First-principles data

crystal & space group & theory & formation energy per atom [eV/atom] \\
\hline
LaSc₅SiSe₃S₂ & Cm & PET-OMat-S (machine-learned potential) & -1.59 \\